Computed values

4H-silicon carbide (P6$_{3}$mc), Si$_{C}$-C$_{Si}$ pair, 4H polytype, charge +1, spin 1/2, on the hexagonal site of C and the quasi-cubic site of Si, about Cs symmetry, nucleus: Si with 1 C at 1.84 Å and 3 Si at 2.21 to 2.27 Å, part of the defect and with the most spin / PBEsol on HSE06 geometries (remark: the isotropic part lacks core polarization) / ²⁹Si isotropic hyperfine coupling constant: -23.7 MHz / anisotropic part b of the silicon-29 hyperfine interaction (where A∥ = a + 2b): -36.4 MHz
Si (silicon), S$_{Si}$-Bi$_{Si}$ pair, charge 0, spin 1/2, about Cs symmetry, nucleus: Si with 4 Si at 2.36 to 2.37 Å, 5.85 Å from the atom with the most spin, mean of 2 alike / r2SCAN on HSE06 geometries (remark: probably depends on the cell's size; the isotropic part lacks core polarization) / ²⁹Si isotropic hyperfine coupling constant: -21.0 MHz / anisotropic part b of the silicon-29 hyperfine interaction (where A∥ = a + 2b): -0.59 MHz